Simulation summary

According to PET-OMat-S (machine-learned potential), cubic NiAu4 (Im-3m, No. 229) has a lowest zone-centre optic mode frequency (negative when imaginary) of 29.04 cm-1.